- tetragonal ordered Sn0.25Si0.25Ge0.5 (110) surface (I-42d, no. 122), 6.3-Å-thick slab passivated with hydrogen: PBEsol EA 3.52 eV